Compound; Case; Functional; Remark; Bader charge of Ga (ground state) [e]; Change in the Bader charge of Ga (from the perfect crystal) [e]
GaN; arsenic substituting for nitrogen neighboring zinc substituting for gallium, charge +1, atom: Ga with 3 N at 1.91 to 1.94 Å and 1 As at 2.30 Å, 2.3 Å from the defect; r2SCAN; the ground state's spin is unsure; 1.42; -0.19